Computed values

| Crystal | System | Functional | Remark | Result |
|---|---|---|---|---|
| Si(111) whose top-layer Si atoms each carry one H | etch step (*Si)3SiF + HF(g) → (*Si)2SiF2 + *SiH (HF breaking the Si-Si back bond), 1.15 nm² slab cell | ωB97M-V//r²SCAN+rVV10 with a CCSD(T) cluster correction | r2SCAN+rVV10 missed its lab check on barriers | barrier height measured from the adsorbed state 2.16 eV; apparent activation barrier relative to the separated reactants 1.90 eV; transition-state energy relative to the final state, ETS − EFS 2.45 eV |
| Σ43 (335)[1-10] symmetric tilt grain boundary in diamond-cubic C | - | r²SCAN | - | largest interstitial void radius, measured to the nearest nucleus 1.87 Å |
| aqueous conversion of [Bi(HO2)2(H2O2)(OH)] (distorted seesaw, singlet, ligand bound by 2 O and 1 OH, protonated at O ×3 and coordinated O) to [Bi(HO2)2(H2O2)(OH)(H2O)] (square pyramidal, singlet, ligand bound by 2 O and 1 OH, protonated at O ×3 and coordinated O) | balanced by liquid water; ligand, in any protonation state: peroxide | PBE0-D3(BJ)/SMD//B3LYP-D4 with no outer waters | not checked against measurements | standard free energy change ΔG° at 25 °C 14.6 kJ/mol |
| substitution of C3H4N2 for H2O in aqueous [Pd(H2O)4]²⁺ to form [Pd(C3H4N2)(H2O)3]²⁺ | ligand, in any protonation state: pyrazole | PBE0-D3(BJ)/SMD//B3LYP-D4 with 12 explicit outer waters | the same calculation in ωB97M-V/SMD missed its lab check; the method's mean absolute error on like measurements is 2.2 log units; a structure keeps a stray imaginary mode | log₁₀ K_bind (25 °C) 9.4 |